Calculated properties

HSE06-D3(BJ)//r2SCAN+rVV10 predicts that the reaction B-O-H* + ZnEt2 → B-O-ZnEt* + C2H6 (next cycle's ligand exchange; following O-H* + BCl3 → O-BCl2* + HCl and then O-BCl2* + H2O → O-BCl(OH)* + HCl and then O-BCl(OH)* + H2O → O-B(OH)2* + HCl; the grafted B is bonded to one O of the surface) on hydroxylated α-cristobalite SiO$_{2}$(101) (single silanols, 4.9 OH/nm²) (A$_{cell}$ = 1.63 nm²) (remark: not checked against measurements) has a binding energy of the reactant to the surface (negative if bound) of -0.72 eV, a ΔE from infinitely separated reactants to infinitely separated products of -1.47 eV, a reaction energy at the best site found, after byproduct desorption and relative to the separated reactants of -1.57 eV, a net energy change for adsorption plus surface reaction, starting from separated reactants and excluding product desorption of -1.64 eV and a ΔE for desorption of the volatile product of 0.16 eV. HSE06-D3(BJ)//r2SCAN+rVV10 with a ωB97M-V cluster correction predicts that the etch step (*Si)2(*SiCl)SiCl + H2O(g) → (*Si)2SiCl(OH) + *SiHCl (H2O breaking the Si-Si dimer bond) on (2×1) Si(100) with one chlorine atom chemisorbed on each atom of the surface dimers (A$_{cell}$ = 1.18 nm²) (remark: not checked against measurements) has an adsorption energy ΔE$_{ads}$ of the unreacted species (more negative = more strongly bound) of -0.33 eV. HSE06-D3(BJ)//r2SCAN+rVV10 predicts that the etch step (*Ge)SiCl3 + HF(g) → *GeH + SiCl3F(g) (HF breaking the last Si-Ge back bond) on Ge(111):H (1 H per top Ge) (A$_{cell}$ = 1.25 nm²) (remark: not checked against measurements) has an adsorption energy ΔE$_{ads}$ of the unreacted species (more negative = more strongly bound) of -0.19 eV, a relative energy of the separated products (separated reactants = 0) of -0.46 eV, an energy of reaction from infinitely separated reactants to surface-bound products prior to desorption of -0.80 eV and an energy required to desorb the volatile reaction product of 0.34 eV.